{"compound": "Mn13Fe3", "space_group": "Amm2", "system": "Zn substituting for Fe (next to 2 Fe and 10 Mn), 1 in 6", "method": "r2SCAN", "remark": "doubtful: two programs disagree under PBEsol", "mean density of states in a window of roughly ±0.4 eV centred on EF [states/eV per atom]": 0.676, "spin polarisation in the vicinity of the Fermi level [%]": -53.09, "total spin moment per cell [μB]": 112.1, "largest on-site spin moment [μB]": 3.868}
{"compound": "HfZrCTe", "space_group": "P-3m1", "system": "W_{Hf}, sublattice concentration 1/8", "method": "PBEsol", "mean density of states in a window of roughly ±0.4 eV centred on EF [states/eV per atom]": 0.292}
{"compound": "Cd2Si", "space_group": "Fm-3m", "method": "LDA", "mean density of states in a window of roughly ±0.4 eV centred on EF [states/eV per atom]": 0.253}
{"compound": "Pd4AgHg2", "space_group": "Immm", "method": "r2SCAN", "mean density of states in a window of roughly ±0.4 eV centred on EF [states/eV per atom]": 0.314, "Voigt–Reuss–Hill shear modulus [GPa]": 38.88, "aggregate Young's modulus Y (VRH) [GPa]": 106.7, "energy relative to the composition-weighted average of Pd4Ag3 and Pd4Hg3 in their Immm forms [meV atom⁻¹]": -22.64, "isotropic Poisson ratio (VRH)": 0.371, "longitudinal wave velocity of the polycrystalline aggregate [km/s]": 3.782}
{"compound": "Ta3V2N5", "space_group": "P-6m2", "system": "O_{N} (site 1 of 3), sublattice concentration 1/20", "method": "SG4", "mean density of states in a window of roughly ±0.4 eV centred on EF [states/eV per atom]": 0.136}
{"compound": "LaNi4B", "space_group": "P6/mmm", "method": "r2SCAN", "mean density of states in a window of roughly ±0.4 eV centred on EF [states/eV per atom]": 0.548}
{"compound": "AgAl", "space_group": "P-3", "system": "neutral Al vacancy, 36-atom cell", "method": "EV93", "mean density of states in a window of roughly ±0.4 eV centred on EF [states/eV per atom]": 0.262}
{"compound": "Pd2In3", "space_group": "P-3m1", "system": "Sn substituting for Pd, 8.33% Sn", "method": "PBEsol", "mean density of states in a window of roughly ±0.4 eV centred on EF [states/eV per atom]": 0.261}
{"compound": "YIrGe", "space_group": "Pnma", "method": "r2SCAN", "mean density of states in a window of roughly ±0.4 eV centred on EF [states/eV per atom]": 0.371}
{"compound": "AgCuAl6", "space_group": "Fm-3m", "system": "neutral O interstitial, 32-atom cell", "method": "PBEsol", "mean density of states in a window of roughly ±0.4 eV centred on EF [states/eV per atom]": 0.353}
{"compound": "Ti2VIr", "space_group": "Fm-3m", "method": "SOGGA11", "mean density of states in a window of roughly ±0.4 eV centred on EF [states/eV per atom]": 1.357, "spin polarisation in the vicinity of the Fermi level [%]": -3.82, "largest on-site spin moment [μB]": 0.166}
{"compound": "CaGa3Al", "space_group": "I4mm", "system": "V_{Ca}[0], 25-site supercell", "method": "r2SCAN", "mean density of states in a window of roughly ±0.4 eV centred on EF [states/eV per atom]": 0.264}
{"compound": "α′-Ag3In", "space_group": "Pm-3m", "method": "TM", "mean density of states in a window of roughly ±0.4 eV centred on EF [states/eV per atom]": 0.321}
{"compound": "Ta3Bi2S6", "space_group": "P63/mcm", "system": "S_{Bi}[0], 44-site supercell", "method": "r2SCAN", "mean density of states in a window of roughly ±0.4 eV centred on EF [states/eV per atom]": 0.325}
{"compound": "CaYPt2", "space_group": "Fm-3m", "system": "Ir_{Pt}, sublattice concentration 1/16", "method": "r2SCAN", "mean density of states in a window of roughly ±0.4 eV centred on EF [states/eV per atom]": 0.395}
{"compound": "NiCu", "space_group": "Pmma", "method": "r2SCAN", "mean density of states in a window of roughly ±0.4 eV centred on EF [states/eV per atom]": 1.336}
{"compound": "Y5Si3", "space_group": "P63/mcm", "system": "Re_{Si}, sublattice concentration 1/12", "method": "MGGAC", "mean density of states in a window of roughly ±0.4 eV centred on EF [states/eV per atom]": 0.484}
{"compound": "Y2Pt2Bi", "space_group": "P4/mbm", "system": "La substituting for Y, 1 in 12", "method": "SOGGA", "mean density of states in a window of roughly ±0.4 eV centred on EF [states/eV per atom]": 0.427}
{"compound": "Zr5Ga2Sb", "space_group": "Fmmm", "system": "Sn_{Sb}, sublattice concentration 1/4", "method": "r2SCAN+SOC", "mean density of states in a window of roughly ±0.4 eV centred on EF [states/eV per atom]": 1.071}
{"compound": "Fe5Ni3B4", "space_group": "Amm2", "system": "V_{Fe}[0] (site 1 of 4), 36-site supercell", "method": "HSE12s", "mean density of states in a window of roughly ±0.4 eV centred on EF [states/eV per atom]": 0.262, "spin polarisation in the vicinity of the Fermi level [%]": -20.86, "total spin moment per cell [μB]": 46.3, "largest on-site spin moment [μB]": 3.339}
{"compound": "In2Bi2Te5", "space_group": "P-3m1", "system": "Pb_{In}, sublattice concentration 1/8", "method": "HSE06+D3(BJ)", "remark": "doubtful", "mean density of states in a window of roughly ±0.4 eV centred on EF [states/eV per atom]": 0.301}
{"compound": "Sr2CuS3", "space_group": "Immm", "method": "vdW-DF-C09", "mean density of states in a window of roughly ±0.4 eV centred on EF [states/eV per atom]": 0.151}
{"compound": "Sc3HfCu2", "space_group": "P4/mmm", "system": "neutral Sc-on-Hf antisite, 24-atom cell", "method": "r2SCAN+SOC", "mean density of states in a window of roughly ±0.4 eV centred on EF [states/eV per atom]": 0.930}
{"compound": "MgHfPt2Bi2", "space_group": "I-42d", "method": "OFR2", "mean density of states in a window of roughly ±0.4 eV centred on EF [states/eV per atom]": 0.123}